First-principles data

r2SCAN+rVV10 run on ordered Hg0.5Cd0.25Zn0.25Se (space group I-42m, No. 121) finished: bulk modulus B_0 = 57 GPa
r2SCAN meta-GGA run on Ba5Sc4O11 (space group I4/mmm) finished: bulk modulus B_0 = 108 GPa
r2SCAN+rVV10 run on Sc2InCl4F3 (space group P2/m) finished: bulk modulus B_0 = 33 GPa
r2SCAN meta-GGA run on LaCuSb (space group P6_3/mmc, No. 194) finished: bulk modulus B_0 = 79 GPa
r2SCAN meta-GGA run on NiRhHg4 (space group P4/mmm, No. 123) finished: bulk modulus B_0 = 96 GPa
r2SCAN+rVV10 run on Cs3NaPb8O18 (space group C2/m) finished: bulk modulus B_0 = 68 GPa
r2SCAN meta-GGA run on Sc6Sn2B3 (space group I4/mmm) finished: bulk modulus B_0 = 84 GPa
r2SCAN meta-GGA run on LuPd2Si2 (space group I4/mmm, No. 139) finished: bulk modulus B_0 = 146 GPa
r2SCAN+rVV10 run on BaTa2WSe6 (space group P6322) finished: bulk modulus B_0 = 61 GPa
DFT (PBE) run on ErIr2Si2 (space group P4/nmm, No. 129) finished: bulk modulus B_0 = 184 GPa
r2SCAN meta-GGA run on Eu2AsI (space group R-3m) finished: bulk modulus B_0 = 30 GPa
DFT (PBE) run on T′-phase Nd2CuO4 finished: bulk modulus B_0 = 134 GPa
r2SCAN meta-GGA run on Sb6O13 (space group C2, No. 5) finished: bulk modulus B_0 = 115 GPa
r2SCAN meta-GGA run on Hf2GeH (space group I4/mcm, No. 140) finished: bulk modulus B_0 = 153 GPa
r2SCAN meta-GGA run on Pd3CrS4 (space group P4_2/m, No. 84) finished: bulk modulus B_0 = 108 GPa
r2SCAN+rVV10 run on BaTe3 (space group P-42_1m, No. 113) finished: bulk modulus B_0 = 29 GPa
r2SCAN meta-GGA run on CoNiSi (space group Pnma, No. 62) finished: bulk modulus B_0 = 227 GPa
r2SCAN+rVV10 run on RbBe2CN3 (space group Amm2, No. 38) finished: bulk modulus B_0 = 78 GPa
r2SCAN+rVV10 run on TlIrS2 (space group P63/mmc) finished: bulk modulus B_0 = 83 GPa
r2SCAN+rVV10 run on CsCuNpTe3 (space group Cmcm, No. 63) finished: bulk modulus B_0 = 26 GPa
r2SCAN meta-GGA run on LiY2CuGe2 (space group P-6m2, No. 187) finished: bulk modulus B_0 = 81 GPa
DFT (PBE) run on BeB4 (space group Pnnm, No. 58), ISPIN = 1 finished: bulk modulus B_0 = 211 GPa
r2SCAN meta-GGA run on RbVO3 (space group Pbcm, No. 57) finished: bulk modulus B_0 = 29 GPa; vs measured: bulk modulus 42.9 GPa (single crystal, linear P-V fit, diamond-anvil single-crystal XRD)
r2SCAN+rVV10 run on PaNS (space group P4/nmm, No. 129), ISPIN = 1 finished: bulk modulus B_0 = 163 GPa